DFT results

| crystal | symmetry | theory | states at the Fermi level [per eV per atom] |
|---|---|---|---|
| orthorhombic Au5Y2Zn3 | Cmc21 | r2SCAN | 0.42 |
| SrMg4Sn2 | P42/mnm | r2SCAN | 0.38 |
| monoclinic ordered VW2.5Mo2.5 | C2/m | r2SCAN | 0.44 |
| La2Rh5Zn2Bi | P4/mbm | r2SCAN | 0.37 |
| monoclinic BiO7P2 | P21/c | r2SCAN | 0.20 |
| orthorhombic Ge3Ni2 | Pnma | r2SCAN | 0.21 |
| rhombohedral Hf6O | R-3 | r2SCAN | 0.26 |
| tetragonal IrNiRh2 | I4/mmm | r2SCAN | 1.03 |
| monoclinic Nb2PtS6 | C2/m | r2SCAN+rVV10 | 0.13 |
| hexagonal BNi4Pr | P6/mmm | r2SCAN | 0.38 |
| YZn11 | I41/amd | r2SCAN | 0.21 |
| cubic CrGaMnPt | F-43m | r2SCAN | 0.74 |
| La4BiSb2Te | P2/m | r2SCAN+rVV10 | 0.29 |
| ZrNbCu2Si4 | P4mm | r2SCAN | 0.18 |
| tetragonal Ba2F8La | I4/mmm | r2SCAN | 0.50 |
| tetragonal Cr4Mo5 | I4/mmm | r2SCAN | 0.32 |